* BaSr₂MgAs₂O in I4mm: MACE-MPA-0 (machine-learned potential) formation energy -1.38 eV per atom
* Ba2SrCl6 in P-62m: r²SCAN+D3(BJ) formation energy -2.98 eV per atom
* Ga7AsSb6 in I-4m2: r²SCAN+SOC (remark: doubtful: it includes the strain energy of another functional's geometry) formation energy -0.25 eV per atom
* Ga3AlPSb3 in R3m: OFR2 (remark: doubtful: it includes the strain energy of another functional's geometry) formation energy -0.21 eV per atom
* Rb2KCu3Sb2 in R-3m: r²SCAN+D3(BJ) (remark: doubtful: it includes the strain energy of another functional's geometry) formation energy -0.23 eV per atom
* TiNb₂AlC₂ in P6₃/mmc: r2SCAN formation energy -0.80 eV per atom
* TiNb₃Se₈ in P3̄m1: LDA formation energy -0.95 eV per atom
* Ru₂CoAl₂ in I4/mmm: HSE06 formation energy -0.52 eV per atom
* ZrV2N in P4/nmm: r2SCAN formation energy -0.97 eV per atom
* Pd6FeAl2 in Fmmm: LDA (remark: doubtful: it includes the strain energy of another functional's geometry) formation energy -0.52 eV per atom
* Ba2I3Br in P-3m1: HSE06 formation energy -2.04 eV per atom
* K2InBiCl6 in R3: LDA (remark: doubtful: it includes the strain energy of another functional's geometry) formation energy -1.48 eV per atom